Simulation summary

formula; space group; method; result; observed
Cs3AlGe2O7; C2/c; DFT-r2SCAN; "effective mass of electrons at an angle of 18° to the crystallographic c axis 0.42 mₑ; m_e*[010] 0.43 mₑ; effective electron mass at 18° to the a* axis 0.46 mₑ"; -
ZrRhGa; Pnma; DFT-r2SCAN; resistivity–mean free path product along the worst axis 26.2 ×10⁻¹⁶ Ω m²; -
ZnNiScO4; C2/c; r2SCAN+U; elastic constant C46 0.9 GPa; -
ZrAu2Zn3; P6/mmm; DFT-r2SCAN; "ω_p 4.45 eV; Fermi-surface rms average of v_F 6.21 ×10⁵ m/s; interconnect figure of merit ρλ 17.0 ×10⁻¹⁶ Ω m²; lowest free-carrier plasma energy 3.60 eV; largest intraband plasma frequency 5.79 eV; electrical resistivity times electron mean free path (ρ·λ) for transport along the best axis 11.9 ×10⁻¹⁶ Ω m²"; -
Ba3SrOs2O9; P-3m1; DFT-r2SCAN; largest sphere-integrated spin magnetic moment 1.15 μB; -
bismuth trioxide (Bi2O3); P42/nmc; r2SCAN + spin-orbit coupling; "spin splitting of the valence band 0.00 meV; spin-splitting coefficient α_VB 0.00 eV Å; spin splitting Δ_CB 0.00 meV; conduction band spin splitting parameter α_c 0.00 eV Å"; -
sillimanite (Al2SiO5); -; DFT-r2SCAN; "dE_g/dP 42.0 meV/GPa; computed volume deformation potential of the band gap a_V -7.11 eV; bulk modulus B 169 GPa"; bulk modulus = 169 GPa (sillimanite)
LaPt3Al5; Pnma; DFT-r2SCAN; "V_zz at the La nucleus -10.4 ×10²¹ V/m²; η of the EFG at La 0.16; unsigned quadrupole coupling constant (QCC) of La 52.0 MHz; highest La NQR frequency 11.1 MHz"; -
Tl3TiBr6; P21/c; r2SCAN+U+rVV10; mean combined spin moment of each Ti atom and the polarization it induces 1 μB; -
Pa2Br5; P21/m; r2SCAN+rVV10; "m_e*[010] 6.8 mₑ; effective electron mass at 3° to the a* axis 41 mₑ"; -
Sr2Mg12Al7; P-3; DFT-r2SCAN; "abs. cross section per particle volume (small sphere in water, 400–700 nm) 8.6 μm²/μm³; abs. cross section per particle volume (small sphere in water, 700–1350 nm) 2.7 μm²/μm³"; -
SrAl2SnSi; P3m1; DFT-r2SCAN; resistivity–mean free path product along the worst axis 152 ×10⁻¹⁶ Ω m²; -
Fe6ZnGe6; P6/mmm; DFT-r2SCAN; "4p-projected electron count per Ge site in the occupied bands 3.0; E_F-referenced center of mass of the occupied Ge 4p partial DOS -4.11 eV"; -
TiVZn; P21/m; DFT-r2SCAN; "mean atoms-in-molecules (AIM) charge on Ti 0.95 e; mean atoms-in-molecules (AIM) charge on V -0.17 e; mean atoms-in-molecules (AIM) charge on Zn -0.77 e"; -
Ba2VO4; I4/mmm; r2SCAN+U; "modulus of rigidity (G) 50.8 GPa; Young modulus 130 GPa; lateral contraction ratio ν 0.28; crystallographic density D_x 6.09 g cm⁻³; bulk modulus B 101 GPa; elastic anisotropy (universal index) 0.61"; -
KAs4O6Br; P6/mmm; r2SCAN+rVV10; "V_zz at the K nucleus 1.48 ×10²¹ V/m²; η of the EFG at K 0.00; unsigned quadrupole coupling constant (QCC) of K 2.16 MHz; highest K NQR frequency 1.08 MHz; V_zz at the As nucleus -25.2 ×10²¹ V/m²; η of the EFG at As 0.00"; -
Sc3FeRh4; P4/mmm; DFT-r2SCAN; "modulus of rigidity (G) 68.2 GPa; Young modulus 179 GPa; lateral contraction ratio ν 0.31; crystallographic density D_x 7.94 g cm⁻³; bulk modulus B 159 GPa; elastic anisotropy (universal index) 0.01"; -
Ta4Ru5Al; P4/mmm; DFT-r2SCAN; "abs. cross section per particle volume (small sphere in water, 400–700 nm) 7.9 μm²/μm³; abs. cross section per particle volume (small sphere in water, 700–1350 nm) 5.3 μm²/μm³"; -
Ru2HfAl; P4/mmm; DFT-r2SCAN; "abs. cross section per particle volume (small sphere in water, 400–700 nm) 8.9 μm²/μm³; abs. cross section per particle volume (small sphere in water, 700–1350 nm) 9.3 μm²/μm³"; -
Mo2Rh9Cu; P4/mmm; DFT-r2SCAN; "imaginary part of the interband dielectric function at 0.5 eV 78; imaginary part of the interband dielectric function at 0.75 eV 86; imaginary part of the interband dielectric function at 1 eV 94; imaginary part of the interband dielectric function at 1.25 eV 81; imaginary part of the interband dielectric function at 1.5 eV 69; imaginary part of the interband dielectric function at 2 eV 53"; -
Ag6GaSb; P4/mmm; DFT-r2SCAN; "modulus of rigidity (G) 23.0 GPa; Young modulus 63.8 GPa; lateral contraction ratio ν 0.38; crystallographic density D_x 9.59 g cm⁻³; bulk modulus B 92.3 GPa; elastic anisotropy (universal index) 0.37"; -
K3Tl3PbBr8; R-3m; r2SCAN+rVV10; "density of states effective mass for electrons 1.6 mₑ; effective DOS N_c (T = 300 K) 5.2e+19 cm^-3; energy distance from the lowest conduction band to the next 0.16 eV; hole effective mass 1.6 mₑ; density-of-states mass m_d* for holes 1.6 mₑ; valence-band effective DOS at room temperature 5.3e+19 cm^-3"; -
Ba5Yb8Zn4O21; I4/m; DFT-r2SCAN; electron effective mass m* 34.00 mₑ; -
Hf2Zr3In; Pmc21; DFT-r2SCAN; "imaginary part of the interband dielectric function at 0.5 eV 59; imaginary part of the interband dielectric function at 0.75 eV 51; imaginary part of the interband dielectric function at 1 eV 48; imaginary part of the interband dielectric function at 1.25 eV 39; imaginary part of the interband dielectric function at 1.5 eV 35; imaginary part of the interband dielectric function at 2 eV 24"; -
Ni2Rh5Pt2; C2/m; DFT-r2SCAN; "3d-projected electron count per Ni site in the occupied bands 8.7; E_F-referenced center of mass of the occupied Ni 3d partial DOS -2.14 eV; 4d-projected electron count per Rh site in the occupied bands 8.2; E_F-referenced center of mass of the occupied Rh 4d partial DOS -2.97 eV; 5d-projected electron count per Pt site in the occupied bands 8.9; E_F-referenced center of mass of the occupied Pt 5d partial DOS -3.82 eV"; -
Ca3RhIn3Ge2; P-62m; DFT-r2SCAN; N(E_F) 0.63 per eV per atom; -
Ca2PdAu3Ga4; P-4m2; DFT-r2SCAN; "Au–Ga nearest-neighbor distance 2.52 Å; Pd–Ga nearest-neighbor distance 2.55 Å; Ca–Au nearest-neighbor distance 3.25 Å"; -
Nb2Ni3B2; Cmmm; DFT-r2SCAN; formation enthalpy -0.4 eV atom⁻¹; -
BaAuBi; P-6m2; r2SCAN+rVV10; "Au–Bi nearest-neighbor distance 2.81 Å; Ba–Au nearest-neighbor distance 3.68 Å"; -
Ba2CdZnO2Te2; P3m1; r2SCAN+rVV10 shifted to the HSE06 gap; "computed E_onset − E_g 0.07 eV; direct absorption onset at α = 10 μm⁻¹ 3.33 eV; optical absorption coefficient for vertical transitions at a wavelength of 589 nm 0.00 per μm; ideal solar cell efficiency for a 0.5 μm thick absorber with direct absorption only 7.6 %"; -
SrRu2IrGa4; R-3m; DFT-r2SCAN; "ω_p 4.09 eV; Fermi-surface rms average of v_F 4.80 ×10⁵ m/s; interconnect figure of merit ρλ 16.7 ×10⁻¹⁶ Ω m²; lowest free-carrier plasma energy 0.98 eV; largest intraband plasma frequency 4.96 eV; electrical resistivity times electron mean free path (ρ·λ) for transport along the best axis 11.4 ×10⁻¹⁶ Ω m²"; -
Ba4YPu3O12; P-1; r2SCAN+U; "energy above the convex hull 20 meV atom⁻¹; crystallographic density D_x 7.79 g cm⁻³"; -